DFT results

| Formula | Theory | Remark | Result |
|---|---|---|---|
| P-3m1 Ag2F(01-11) on Fm-3m HfO2(111) | r2SCAN+rVV10 | this method failed a lab check: work of separation | ideal work of separation 1.17 J m-2 |
| trigonal tantalum hemicarbide (0001)/tetragonal NaMgAs (001) interface, coincidence cell 2 | r2SCAN+rVV10 | this method failed a lab check: work of separation | ideal work of separation 0.738 J m-2 |
| Fm-3m Al(111) on P63/mmc Ti3SiC2(0001) | r2SCAN+rVV10 | - | ideal work of separation 3.65 J m-2; shortest nearest-neighbor distance across the interface 2.67 angstrom; Φ(Al) − Φ(Ti$_3$SiC$_2$) -0.722 eV |
| bilayer Ta3IrSe8 | r2SCAN+rVV10 | this method failed a lab check: work of separation | W$_{sep}$ 0.337 J m-2 |
| tetragonal tin (110)/fcc rhodium (111) interface, coincidence cell 4 | r2SCAN+rVV10 | - | ideal work of separation 3.22 J m-2; shortest nearest-neighbor distance across the interface 2.56 angstrom; Φ(Sn) − Φ(Rh) -0.672 eV |
| orthorhombic barium metaniobate (010)/tetragonal digallium pentatelluride (101) interface | r2SCAN+rVV10 | - | ideal work of separation 0.713 J m-2; shortest nearest-neighbor distance across the interface 1.91 angstrom; dipole-induced potential shift at the interface -1.12 eV |
| Fm-3m Al(100) on Fm-3m Fe3Si(100), fit 4 | r2SCAN+rVV10 | - | ideal work of separation 4.10 J m-2; shortest nearest-neighbor distance across the interface 2.47 angstrom; Φ(Al) − Φ(Fe$_3$Si) 0.104 eV |
| trigonal CaMg$_2$Sb$_2$ (0001)/hexagonal molybdenum ditelluride (0001) interface | r2SCAN+rVV10 | - | ideal work of separation 0.361 J m-2; shortest nearest-neighbor distance across the interface 3.12 angstrom; dipole-induced potential shift at the interface -0.108 eV |